Ac3Th (space group P4/mmm); r²SCAN; density 9.06 g/cc; formation energy with respect to competing phases 96 meV/atom; E_coh per atom 4.05 eV/atom; density of states at the Fermi level 1.64 per eV per atom
Cu2Ga4Te7 (space group C2, monoclinic); r²SCAN+rVV10; density 5.83 g/cc; formation energy with respect to competing phases -2 meV/atom; E_coh per atom 3.27 eV/atom [measured: Cu2Ga4Te7 (sphalerite, F-43m): density = 5.93 g/cm³ (X-ray)]
Cu2ZnGa2Te5 (space group C2, monoclinic); r²SCAN; density 5.84 g/cc; formation energy with respect to competing phases 12 meV/atom; E_coh per atom 3.01 eV/atom
K4AgBr5 (space group I4/m, tetragonal); r²SCAN+rVV10; density 3.42 g/cc; E_coh per atom 3.07 eV/atom